HfAg₂ (P6/mmm) by DFT (PBEsol) → θD from elastic constants 256.3 K
SrHfPt (P4/nmm) by HSE12s → electronic density of states near the Fermi level (within about 0.2 eV) 0.787 states/eV per atom
delafossite LaCuO₂ (R3̄m) by DFT (r2SCAN) → lowest zone-center optical phonon frequency (negative if imaginary) 114.8 1/cm
SrNiZnAl₂ (I4mm) by DFT (r2SCAN) → electronic density of states near the Fermi level (within about 0.2 eV) 0.581 states/eV per atom
Pb₂HgS₃ (C2/m) by DFT (PBEsol) → B0 48 GPa
CoAg₃C₆P₆ (P3̄1m) by MGGAC → direction-averaged hole mass mh (harmonic mean) 1.867 m0
RbSnInF₆ (P1) by GAM → direction-averaged hole mass mh (harmonic mean) 3.050 m0
Y₂Co₂CSi₂ (C2/m), external pressure of 1.5 GPa by optB88-vdW → electronic density of states near the Fermi level (within about 0.2 eV) 0.624 states/eV per atom